Simulation summary

r2SCAN+rVV10 run on CsAsS₂ (C2/m) finished: magnetic moment = 0.00 μB/atom
r2SCAN+rVV10 run on MgRhIn₂ (Fm3̄m) finished: formation energy = -0.26 eV/atom
a learned potential, on slabs that it relaxed and DFT didn't run on W₅CuC₄ (P6̄m2) finished: mean surface energy of the equilibrium shape, from slabs that a learned potential relaxed and DFT didn't = 3.11 J/m², share of the equilibrium shape on its main form of face, from slabs that a learned potential relaxed and DFT didn't = 40 %, flatness of the equilibrium shape, from slabs that a learned potential relaxed and DFT didn't = 1.5, elongation of the equilibrium shape, from slabs that a learned potential relaxed and DFT didn't = 1, sphericity of the equilibrium shape, from slabs that a learned potential relaxed and DFT didn't = 0.88
r2SCAN run on Lu₂UO₆ (P3̄m1) finished: density = 10.24 g/cm³, energy above competing phases = 31 meV/atom, cohesive energy = 7.13 eV/atom
r2SCAN run on Zr₁₀Te₁₁ (P3m1), spin-unpolarized finished: density = 7.23 g/cm³, cohesive energy = 4.89 eV/atom, states at Fermi level = 0.398 per eV per atom
r2SCAN run on In14WN16 (Pmn21), (010) surface finished: surface energy = 1.26 J/m2
PBEsol run on Ti₈Mo₃Ge₄C₉ (R3̄m) finished: magnetic moment = 0.00 μB/atom
HSE06 run on Li₃Ba₅Ag₂Te₅F₅ (P2/c) finished: magnetic moment = 0.00 μB/atom
HSE06 run on Hf₂TaO₅N (P2₁/c) finished: electronic permittivity = 5.05, lowest optical vibration at Γ = 96 cm⁻¹, highest vibration at Γ, with the longitudinal shift = 825 cm⁻¹
LDA run on Zr₃TaC₄ (Pm3̄m) finished: magnetic moment = 0.00 μB/atom
r2SCAN+rVV10 run on SrHf(BO₃)₂ (R3̄) finished: volume = 12.0 Å³/atom
r2SCAN run on MnFeCo₆ (Amm2) finished: shear modulus = 107 GPa, Young's modulus = 270 GPa
r2SCAN run on Hf9Zr12N22 (P-3m1) finished: density = 9.69 g/cm³, energy above competing phases = 43 meV/atom, cohesive energy = 7.28 eV/atom, states at Fermi level = 0.14 per eV per atom
r2SCAN run on ordered Ta₀.₇₅Nb₀.₂₅O₅As (P4) finished: shear modulus = 63 GPa, Young's modulus = 146 GPa
r2SCAN run on CuMg₄O₅ (Pnnm) finished: largest atomic moment = 0.59 μB, magnetisation = 0.00 T, lead of parallel spins over the best other order = -70 meV per magnetic atom
r2SCAN+rVV10 run on CsYTe₂ (R3̄m) finished: volume = 38.9 Å³/atom
r2SCAN run on TlBa₂RhNb₂O₉ (P3̄m1) finished: energy above competing phases = 27 meV/atom
r2SCAN run on ScPd₇(1 1 6) (I4/mmm) finished: surface energy = 1.71 J/m2
r2SCAN+U+rVV10 run on Cu₂O (dicopper oxide) (C2/m), (3 1 1) face finished: surface energy = 0.83 J/m2
HSE06 run on MgRh2S4 (Fd-3m) finished: computed least direct gap = 2.22 eV, computed band gap with spin-orbit coupling = 2.15 eV
r2SCAN+rVV10 run on Cu₃Ga (P6₃/mmc) finished: bulk modulus = 156 GPa
r2SCAN run on Y₂Pd₈Si₃As₂ (Cmce) finished: shear modulus = 46 GPa, Young's modulus = 125 GPa
the study of a defect in HSE06 (with r2SCAN's lattice and size correction) run on Cu₂SiSe₃ (Cc), point defect Hᵢ finished: defect's donor level by HSE06, below the conduction-band bottom = 1.06 eV, defect's acceptor level by HSE06, above the valence-band top = 0.44 eV, defect's deepest level by HSE06, from the nearer band edge = 0.44 eV, formation energy of interstitial H⁺ at the valence-band top, from H2 gas, by HSE06 = 1.30 eV
r2SCAN run on K3MoO5 (R-3m) finished: volume = 20.4 Å³/atom